First-principles data

According to DD-r²SCAN, O on N's site next to interstitial O in β-Si3N4 (P63/m) (on the N site with 3 Si neighbours at a mean 1.73 Å, net spin 1 μB at charge 0 and 0 μB at charge -1) has a ΔQ in the one-dimensional configuration coordinate diagram (0/-1) of 3.27 amu^½ Å and a max. atomic displacement, 0/-1 of 0.41 Å.
According to optB88-vdW//rev-vdW-DF2, the reaction SiH2Cl2* → SiH2Cl* + Cl* on Ni/Si-terminated NiSi(111) precovered with 1.9 (EtCp) per nm² (1.54 nm² cell) (remark: the same calculation in rev-vdW-DF2 missed its lab check on clean surfaces' barriers; an adsorbed state may be short-lived; only an estimate, as no saddle converged) has an activation energy from the adsorbed reactant of 0.24 eV.
At the rev-vdW-DF2 level, solid Ru(C5Me5)(CO)2Cl (molecular crystal, space group P-1, 2 formula units per primitive cell, an ordered model of a disordered crystal) shows a dens. of 1.722 g/cm3 and a lowest zone-centre optical phonon wavenumber of 31 cm-1.
At the HSE06 level, a N₂_i molecule in a-In-Ga-Zn-O at an In:Ga:Zn atomic ratio of 3:1:1 (remark: a learned potential made the glass; not checked against measurements; a lower hop is often missed; one hop doesn't show how mobile it is) shows a std. dev. among sites neighboring voids of the lowest single-hop E_a for N₂ migration (charge 0) of 0.74 eV.
At the harmonic transition-state theory on RPBE//rev-vdW-DF2 level, the reaction SiCl4* → SiCl3* + Cl* on Ni-terminated δ-Ni2Si(100) (axes b < a < c) precovered with 5.7 Cl per nm² (1.05 nm² cell) (remark: DFT didn't follow the whole path; may be too fast, as any rise to the separated fragments isn't counted; the reactant is unbound in this method, so this means little) shows a log₁₀ of the forward rate constant k_f (s⁻¹) at 200 °C of -1.5, a log₁₀ of the forward rate constant k_f (s⁻¹) at 300 °C of 0.9 and a log₁₀ of the forward rate constant k_f (s⁻¹) at 400 °C of 2.5.
At the HSE06 level, an As dangling bond (backed by two Ga and one Al) with added NH2 near the interface of Al2O3 on As-terminated GaAs(001) (1.0 Å into the GaAs from interface 2, the lower As-terminated (001) face of GaAs against Al2O3) (remark: one site in one model; the passivant also bonds to other atoms) shows an integrated spin density in charge state +1 of 1 μB and a Hirshfeld spin population of the most spin-polarized atom, As, charge state +1 of 0.62 μB.
According to r²SCAN with HSE06 band edges, an interstitial Ru atom (Ruᵢ) in rhombohedral lanthanum aluminium oxide (with the pure elements as reservoirs) (remark: a lower state may be missing; not checked against measurements) has a defect formation energy at mid-gap of 7.10 eV and a stable charge state q at midgap E_F of 1 e.
According to LDA on r²SCAN+rVV10 geometries, a free-standing (111) film of 4 cation layers cut from brookite (Pbca) TiO2 (indexed on a 9.2 × 5.4 × 5.1 Å cell, with 4 H2O taken up on each face per 74 Å² cell) (remark: not checked against measurements; these methods wrongly put other TiO2 phases below rutile) has a 0 K formation energy E_f relative to bulk rutile (P42/mnm) and H₂O(g) of -93.5 meV per cation and a ΔE_bulk of the parent crystal vs. rutile (P42/mnm) of -31.7 meV per cation.